formula, symmetry, system, functional, remark, effective mass of electrons [mₑ], experiment
GeSi2N4, Pm, +1.5% uniaxial strain along [100], DFT (PBEsol), -, 0.41, -
In₃GaAl₂Sb₆ (indium gallium aluminum antimonide), P4̄m2, -, DFT (PBEsol), doubtful: the gap is so narrow that the bands may be inverted, 0.02, -
CdZnS₂ (cadmium zinc sulfide), P3m1, (101̄0)-plane biaxial strain: +2.4%, revPBE, -, 0.15, -
SbB₅N₆, Cm, -, rev-vdW-DF2, -, 1.02, -
SnSiO4, P21, -, r2SCAN meta-GGA, -, 0.54, -
InGa₂P₃ (indium gallium phosphide), R3, -, TASK, -, 0.17, -
BaCaZr₂O₆ (barium calcium zirconium oxide), Fm3̄m, -, rSCAN, -, 0.52, -
Li₂BiNbO₆ (lithium bismuth niobium oxide), R3, (101̄0)-plane biaxial strain: +2%, DFT (PBE), doubtful, 0.82, -
SnGe₃Si₂N₈, Pm, +2.4% uniaxial deformation along [100], mBJ, -, 0.37, -
Mg₃Hf₂O₇ (magnesium hafnium oxide), Cmc2₁, -, r2SCAN meta-GGA, -, 0.46, -
Zn₃STe₂, C222, (001)-plane biaxial strain: +2.4%, DFT (PBE), -, 0.09, -
Ga₄TeSeS₂, -, two-dimensional (2D) nanosheet, DFT (PBEsol), -, 0.19, -
wurtzite GaAs, P63mc, -, DFT (PBEsol), -, 0.03, "GaAs (zinc blende, F-43m): electron mass = 0.067 m_e (0 K)"
Ga3AlPAs3, R3m, +1% biaxial strain in the (0001) plane, PBE+D4, -, 0.06, -
Ta3VO10, Amm2, -, DFT (PBE), doubtful, 1.36, -
rutile (TiO₂), -, -, PBE+U, doubtful, 0.90, "TiO2 (anatase, I41/amd): electron mass = 1 m_e (approximate)"